In4TeSeS2 (P3m1) by PBE+D3(BJ) => volume 29.2 Å³ per atom
Mn2ZrTiO6 (R3) by rigid-ion Morse (force field) (remark: not the ground state) => Hill shear modulus 66.47 GPa, Hill Young's modulus EH 172.0 GPa, C11 280.0 GPa, C12 116.3 GPa, C13 75.80 GPa, C33 192.1 GPa
Co5Ni3SiGe3 (P3m1) by DFT (PBE) => calculated VBM–CBM gap 0.00 eV
SnGe2SiO8 (C2/m), +0.5% [001] uniaxial strain by rigid-ion Morse (force field) => volume 9.7 Å³ per atom